DFT results

Calculations on monoclinic BaSrZnTeO₆ (space group No. 8) with SevenNet-0 (machine-learned potential) (remark: doubtful: the cell and its end members may not have kept one structure) yield a ΔE_mix vs. C2/m Sr₂ZnTeO₆ and C2/m Ba₂ZnTeO₆ of 13.19 meV/atom.